transition-state theory on optB88-vdW//r²SCAN+rVV10 run on methylated a-SiO2 slab modeling SiOCH, bearing 2.8 Si-CH3 groups and 1.4 OH groups per nm², reaction O-H* + CoCp2 → O-Co(C5H5)* + CpH (CoCp2 = bis(cyclopentadienyl)cobalt) at a full inhibitor layer of acetic acid (bound by AcOH + OH* → C2H3O2* + H2O; 0.7 per nm²), supercell area 1.45 nm², p_gas = 10 Pa (remark: not checked against measurements; from a constrained structure, not a true saddle; one patch of a glass that a learned potential made; the slab may have a lower form; the true top may be higher; with estimated vibrations) finished: log10 of the site-normalised net rate (s⁻¹) at 150 °C, parallel reactions not considered = -10.8, log10 of the site-normalised net rate (s⁻¹) at 250 °C, parallel reactions not considered = -8.7, log10 of the site-normalised net rate (s⁻¹) at 350 °C, parallel reactions not considered = -7.3
transition-state theory on rev-vdW-DF2//r²SCAN+rVV10 run on non-crystalline Si3N4 with 4.3 surface NH2 and 4.3 surface NH per square nanometer, reaction [C2H4S2]H* + MoCl5 → [C2H4S2]MoCl4* + HCl at a full inhibitor layer of 1,2-ethanedithiol (bound by ethanedithiol + NH2* → C2H5S2* + NH3; 3.4 per nm²), supercell area 1.16 nm², p_gas = 10 Pa (remark: not checked against measurements; its edge-sharing tetrahedra may be unusually reactive; one patch of a glass that a learned potential made; the reference layer relaxed to a lower form; the slab has a lower form; with estimated vibrations) finished: log10 of the site-normalised net rate (s⁻¹) at 250 °C, parallel reactions not considered = 1.7, log10 of the site-normalised net rate (s⁻¹) at 400 °C, parallel reactions not considered = 1.2, log10 of the site-normalised net rate (s⁻¹) at 550 °C, parallel reactions not considered = 0.9
transition-state theory on ωB97M-V//r²SCAN+rVV10 run on amorphous Al2O3 with 7.2 OH per nm², reaction EtSH → SEt* + H* (by S-H scission; EtSH = ethanethiol), 1.11 nm² cell, gas at 10 Pa (remark: r2SCAN+rVV10 missed its lab check on sticking probabilities; one patch of a glass that a learned potential made; the product can fall back, so it assumes a further step that takes 1 s; the slab has a lower form; with estimated vibrations) finished: log10 of the site-normalised net rate (s⁻¹) at 150 °C, parallel reactions not considered = -11.7, log10 of the site-normalised net rate (s⁻¹) at 250 °C, parallel reactions not considered = -12.1, log10 of the site-normalised net rate (s⁻¹) at 350 °C, parallel reactions not considered = -12.4, log10 of the site-normalised net rate (s⁻¹) at 450 °C, parallel reactions not considered = -12.6
transition-state theory on rev-vdW-DF2//r²SCAN+rVV10 run on W(110) (clean surface), reaction [C7H7N]H* + Hf(NMe2)4 → [C7H7N]Hf(NMe2)3* + HNMe2 (Hf(NMe2)4 = tetrakis(dimethylamido)hafnium) at a full inhibitor layer of p-toluidine (bound by toluidine → C7H8N* + ½ H2; 2.0 per nm²), supercell area 1.48 nm², p_gas = 10 Pa (remark: not checked against measurements; with estimated vibrations) finished: log10 of the site-normalised net rate (s⁻¹) at 150 °C, parallel reactions not considered = -3.7, log10 of the site-normalised net rate (s⁻¹) at 250 °C, parallel reactions not considered = -4.3, log10 of the site-normalised net rate (s⁻¹) at 350 °C, parallel reactions not considered = -4.7